diffusion of the pair of substitutional S and a vacancy on Si sites along the (114)[1-10] symmetric tilt grain boundary in C11b MoSi2 by DFT-r2SCAN (remark: not checked against measurements) -> migration barrier along [1-10] 2.17 eV, migration barrier along [22-1] 3.49 eV, minimum migration barrier over directions, relative to the bulk value 1.02 eV, migration barrier in the easiest direction minus the bulk's, plus the segregation energy -1.53 eV
W [Pm-3n, no. 223], vacancy-assisted Rh migration, substitutional on the W site, paired with V_W by PBEsol on r2SCAN geometries (remark: not checked against measurements) -> activation energy for migration in three dimensions 3.20 eV, maximum saddle-point energy of the dopant-moving jumps, with the lowest dopant–vacancy pair as zero 2.91 eV, vacancy–solute binding energy, positive for attraction 0.23 eV
TaB2 [P6/mmm, no. 191], vacancy-assisted Ag migration, substitutional on the Ta site, paired with V_Ta by HSE06 on r2SCAN geometries (remark: not checked against measurements; an upper bound; a hybrid on so coarse a k-mesh is unreliable in a metal; activation energies built on it missed their lab check) -> Em in the (001) plane 5.89 eV
sinoite (Si2N2O), W diffusing interstitially, path: the lowest for long-range travel along one line, charge +2 by DFT-r2SCAN (remark: a change of spin could lower the barrier; not checked against measurements) -> activation energy for migration 0.97 eV, migration volume (positive if pressure raises the barrier) 4.1 Å³
HfN [Fm-3m, no. 225], vacancy-assisted Rh migration, substitutional on the N site, paired with V_N by DFT-r2SCAN (remark: not checked against measurements; activation energies built on it missed their lab check) -> activation energy for migration in three dimensions 3.26 eV, maximum saddle-point energy of the dopant-moving jumps, with the lowest dopant–vacancy pair as zero 2.48 eV
NbN [P-6m2], Ta migration by the interstitial mechanism by RPBE on r2SCAN geometries (remark: not checked against measurements; the whole cell distorts, so it may depend on the cell's size; a lower path may be missing) -> migration energy along [001] 3.07 eV, activation energy for migration in three dimensions 3.17 eV, highest saddle-point energy along the Ta diffusion path relative to bulk Ta 13.51 eV
NbAl3 [I4/mmm], Ge migration by the vacancy mechanism, on Al's site, paired with a vacancy of Al by PBEsol on r2SCAN geometries (remark: not checked against measurements; activation energies built on it missed their lab check) -> Em in the (001) plane 1.04 eV, upper bound on the migration barrier for three-dimensional diffusion 1.39 eV, maximum saddle-point energy of the dopant-moving jumps, with the lowest dopant–vacancy pair as zero 0.87 eV
TaN [P-62m, no. 189], Rh diffusing interstitially by DFT-r2SCAN (remark: not checked against measurements) -> migration energy along [001] 2.71 eV, upper bound on the migration barrier for three-dimensional diffusion 3.39 eV, energy cost of the true interstitial over the most stable form, where it replaces a host atom on its site 0.82 eV, activation energy for migration as a true interstitial, with no stop on a host atom's site 1.89 eV
NbSi2 [P6222], V migration by the interstitial mechanism by optB86b-vdW on r2SCAN geometries (remark: not checked against measurements) -> activation energy for migration in three dimensions 1.13 eV, highest saddle-point energy along the V diffusion path relative to bulk V 4.34 eV
diffusion of the pair of substitutional S and a vacancy on Al sites along the Σ3 (111)[1-10] symmetric tilt grain boundary in CsCl-type NiAl by DFT-PBEsol (remark: not checked against measurements; the defect's lowest form includes an antisite, and might come apart; a path might leave an antisite behind; may depend on the cell's width; a lower path may exist) -> migration barrier along [1-10] 1.69 eV, migration barrier along [11-2] 1.69 eV, minimum migration barrier over directions, relative to the bulk value -0.49 eV, migration barrier in the easiest direction minus the bulk's, plus the segregation energy -0.94 eV
Pd2Si [P-62m, no. 189], Ta diffusing interstitially by optB86b-vdW on r2SCAN geometries (remark: not checked against measurements) -> migration energy along [001] 2.42 eV, upper bound on the migration barrier for three-dimensional diffusion 3.39 eV, highest saddle-point energy along the Ta diffusion path relative to bulk Ta 3.83 eV
HfC [Fm-3m, no. 225], vacancy-assisted Cd migration, substitutional on the C site, paired with V_C by DFT-r2SCAN (remark: not checked against measurements; activation energies built on it missed their lab check) -> activation energy for migration in three dimensions 3.88 eV, maximum saddle-point energy of the dopant-moving jumps, with the lowest dopant–vacancy pair as zero 2.28 eV